Within r2SCAN+rVV10, the etch step *GaF + HF(g) → *GaF-F + H (on 1 O), where F is shared with In (HF splitting its H-F bond; once the site has reacted with 1 HF) on bare a-InGaZnO4 (at a site with one Ga that starts bonded to O at 1.87, O at 1.89, O at 1.90, O at 1.94 and F at 2.20 Å, 1.16 nm² cell) (remark: one patch of a glass that a learned potential made; the reference surface relaxed to a lower form) is found to have a slab HOMO energy vs. vacuum before the reaction step of -6.44 eV and a pre-reaction lowest unoccupied energy level of the slab with respect to vacuum of -4.50 eV.
Within PBEsol on HSE06 geometries, the Mg-Zr pair (Mg_Al–Zr_Al) in alpha-aluminum(III) oxide (space group R-3c) (charge +1, spin 1/2, about C1 symmetry, nucleus: Zr with 6 O at 1.98 to 2.18 Å, part of the defect, 4.33 Å from the atom with the most spin) is found to have a quadrupole interaction constant eQV_zz/h for zirconium-91 of -36.0 MHz and a net spin within the atom's Voronoi cell of 0.000 electrons.
The reaction O-Sb(OEt)2* + Se(SiMe3)2 → O-Sb(OEt)(Se(SiMe3))* + SiMe3(OEt) (ligand swap with a co-reactant; following O-H* + Sb(OEt)3 → O-Sb(OEt)2* + EtOH; the grafted Sb is bonded to one O of the surface) on α-cristobalite SiO2(101) with 4.9 single Si-OH groups per nm² (1.63 nm² cell) was studied in r2SCAN+rVV10, where its ΔZPE‡ (transition state minus adsorbed state) equals -0.01 eV, its ZPE(TS) − ZPE(separated reactants) equals -0.01 eV, its change in the pre-reaction adsorption energy on including ZPE equals 0.00 eV and its ZPE(separated products) − ZPE(separated reactants) equals 0.01 eV.
Within r2SCAN, ruthenium monosilicide (space group Pm-3m) (under a constant hydrostatic pressure of 8 GPa, in shear on (110) along [001], other stresses relaxed, stress and strain counted from the hydrostatic state) (remark: past the first instability in r2SCAN) is found to have a shear-induced dilatation at 35% shear strain of 6.9 %.
An O atom (bonded to 1 In, 1 Ga and 1 Zn; 2.79 Å from the defect) at interstitial H (charge -1; as a hydroxyl; nearest metals Ga at 2.5 Å, Zn at 2.6 Å, Zn at 2.6 Å, Zn at 2.9 Å and Ga at 2.9 Å) in amorphous indium gallium zinc oxide with an atomic ratio of In:Ga:Zn = 1:1:4 was studied in LAK on r2SCAN geometries (remark: such values missed their lab check; a learned potential made the glass; it may ionize in a larger cell; metals trap two of the electrons, and in HSE06 such forms are almost never as stable as charge +1; the sign means little, as η is near 1), where its ¹⁷O C_Q equals 3.20 MHz.
Within transition-state theory with Eckart tunneling on PBE0-D3(BJ)//ωB97X-D3(BJ), the gas-phase ligand exchange Ti(CH3)2Cp2 + BH3 → TiH(CH3)Cp2 + BH2CH3 (remark: not checked against measurements; overstated, as the saddle lies below the reactants) is found to have a log₁₀ of the rate coefficient in cm³ molecule⁻¹ s⁻¹ at 100 °C in the high-pressure limit of -12.5, a log₁₀ of the rate coefficient in cm³ molecule⁻¹ s⁻¹ at 200 °C in the high-pressure limit of -12.8, a log₁₀ of the rate coefficient in cm³ molecule⁻¹ s⁻¹ at 300 °C in the high-pressure limit of -12.9 and a log₁₀ of the rate coefficient in cm³ molecule⁻¹ s⁻¹ at 400 °C in the high-pressure limit of -13.0.
A recoiling Sb atom in diantimony tritelluride (tetradymite structure, bonded to 6 Te, 140-atom cell at 0 K, at r2SCAN+rVV10's lattice, kicked along [-0.84 1 -0.16 -0.28], 14° from pointing at a bonded neighbour, on a line that passes 0.8 Å from the Te atom 3.1 Å ahead) was studied in r2SCAN molecular dynamics (remark: not checked against measurements), where its threshold displacement energy for any permanent damage equals 10.4 eV.
Within harmonic transition-state theory on RPBE//rev-vdW-DF2, MoOBr3* → MoBr3* + O* on the Si-terminated (10-11) surface of hexagonal MoSi2 (remark: the surface itself rearranges; further bonds break past the saddle) is found to have a log10 of the rate constant of the forward reaction in s⁻¹ at 200 °C of 6.9, a log10 of the rate constant of the forward reaction in s⁻¹ at 300 °C of 8.0, a log10 of the rate constant of the forward reaction in s⁻¹ at 400 °C of 8.7 and a log10 of the reverse rate coefficient in s⁻¹ per surface site at 300 °C, for unit coverages of the reacting species of 5.7.
Within r2SCAN ΔSCF on r2SCAN+rVV10 geometries, an N atom (in C12H29N3Ta; bonded to 2 C and Ta) of the adsorbed product of the step O-H* + Ta(NtBu)(NEt2)3 → O-Ta(NtBu)(NEt2)2* + HNEt2 on OH-terminated m-ZrO2(001) (7.5 bridging OH nm⁻²) (coverage 0.93 per nm²) (remark: not checked against measurements; the product may have lower forms) is found to have a N 1s binding energy shift with respect to N bonded to 2 C and Ta in gas-phase TBTDET of -0.42 eV, an initial-state part of the N 1s shift (relative to N bonded to 2 C and Ta in gaseous Ta(NtBu)(NEt2)3) of 0.53 eV and a final-state (screening) part of the N 1s shift (relative to N bonded to 2 C and Ta in gaseous Ta(NtBu)(NEt2)3) of -0.95 eV.
Cleavage through a sheet of Te on Rh sites in the (111) plane of elemental rhodium (space group Fm-3m) (4.0 Te per nm² or 1 per 4 primitive cells of the plane, neutral cell, cut between atomic planes 2.19 Å apart) was studied in PBEsol on rescaled r2SCAN geometries (remark: the same calculation in r2SCAN missed its lab check), where its change in relaxed cleavage energy per tellurium atom (energy of segregation from the crystal to the cleaved surface, negative means embrittlement) equals -1.89 eV and its relative change in relaxed cleavage energy compared with the pristine crystal equals -24.9 %.
a free-standing HfO2 slab (parent phase: tetragonal P42/nmc, orientation: (101), cation layers: 6) (indexed on a 3.6 × 3.6 × 5.2 Å cell, bare, doped with 1 Be for Hf and 1 O vacancy per 45 Å² cell, dopants in the outermost cation layer) was studied in r2SCAN+rVV10 (remark: not checked against measurements; the doped film is only metastable), where its average change in bond vectors upon doping, cation layer 1 counted from the surface near the dopants equals 0.75 Å, its average change in bond vectors upon doping, cation layer 2 counted from the surface near the dopants equals 0.23 Å, its average change in bond vectors upon doping, cation layer 3 counted from the surface near the dopants equals 0.06 Å, its average change in bond vectors upon doping, cation layer 4 counted from the surface near the dopants equals 0.02 Å, its average change in bond vectors upon doping, cation layer 5 counted from the surface near the dopants equals 0.01 Å and its average change in bond vectors upon doping, cation layer 6 counted from the surface near the dopants equals 0.01 Å.
the breaking of the Ge-Se bond in a cluster model of GeSe, GeH2(OH)-SeGeH3, on reaction with HF in the aqueous phase (3 further explicit waters, etchant at 1 mol/L, associative path) was studied in r2SCAN-D4/SMD//B3LYP-D4 (remark: this method missed its lab check), where its reactant-complex free energy at 25 °C, referenced to the free reactants equals 17.0 kJ mol⁻¹, its relative Gibbs free energy of TS1 (Ge-F bond forming and 2 H transfers, 25 °C, separated reactants set to zero) equals 44.7 kJ mol⁻¹, its ΔGIM relative to the sum of the isolated reactants (adduct intermediate, T = 25 °C) equals 45.0 kJ mol⁻¹, its Gibbs free energy of TS2 (Ge–Se bond cleavage) relative to the separated reactants at 25 °C equals 60.5 kJ mol⁻¹ and its Gibbs free energy of the product complex relative to the separated reactants at 25 °C equals 40.5 kJ mol⁻¹.
An In atom (bonded to 4 O at 2.00 to 2.13 Å) in amorphous indium gallium zinc oxide with an atomic ratio of In:Ga:Zn = 5:1:3 (defect-free, quenched sample 5) was studied in HSE06 on r2SCAN geometries (remark: such values missed their lab check, which had only other elements; a learned potential made the glass), where its ¹¹⁵In quadrupole coupling C_Q (eQV_zz/h) equals 205 MHz.
C_i near the SiO2/4H-SiC(1-100) interface (1.1 Å into the amorphous SiO2 from interface 1, bonded to 1 C + 1 O at charge +2, bonded to 1 O + 2 Si at charge -2) was studied in HSE06 (remark: one site in one model; its rebonding leaves an atom further out short of a bond; the defect moves or rebonds away from this site; its depth differs with its charge), where its shortest bond distance from the C atom, to a neighbouring O, charge state +1 equals 1.123 Å and its IAO charge of the C atom, charge state +1 equals 0.23 e.
Vanadium (V, which isn't a vacancy) on Si's site in zinc-blende SiGe (space group F-43m) (an ordered alloy, charge -1, spin 1, about Td symmetry, nucleus: Ge with 3 Si at 2.38 to 2.39 Å and 1 V at 2.47 Å, 2.47 Å from the atom with the most spin, mean of 4 alike) was studied in PBEsol on HSE06 geometries (remark: the isotropic part lacks core polarization), where its a_iso(⁷³Ge) equals 18.7 MHz and its ⁷³Ge anisotropic hf coupling A_aniso (A∥ = A_iso + 2A_aniso) equals 1.00 MHz.
MgZnO2 (Pmc2₁) with Ce replacing 3.12% of the Zn atoms, a dopant density of 6.6×10²⁰ cm⁻³ (ordered alloy, periodic array of neutral dopants, at the undoped r2SCAN lattice, no spin-orbit coupling) was studied in TASK on r2SCAN geometries (remark: the same calculation in HSE06 missed its lab check), where its ΔEBM (pristine host, rigid-band model, equal electron density) equals 0.695 eV, its rigid-band electron optical effective mass of the undoped host at equal carrier density equals 0.459 m₀ and its unscreened plasma energy of the undoped host in the rigid-band approximation at the same electron concentration equals 1.41 eV.